DFT results

r2SCAN run on hexagonal Sc3Zr3RhTe2 (P-62m) finished: density of states at the Fermi energy including spin-orbit interaction = 0.83 per eV per atom
r2SCAN run on orthorhombic VW2MnB4 (Pmm2) finished: density of electronic states at ε_F = 0.33 per eV per atom
r2SCAN run on monoclinic Mg2GaSi (P2_1/m) finished: σ_abs/V for a small spherical nanoparticle in water at λ = 400–700 nm = 5.9 μm²/μm³, σ_abs/V for a small spherical nanoparticle in water at λ = 700–1350 nm = 6.8 μm²/μm³
r2SCAN+rVV10 run on rhombohedral CrP2S6 (R3) finished: volume dependence of the magnetic moment, ∂ln m/∂ln V = 0.12, bulk modulus of elasticity = 21.5 GPa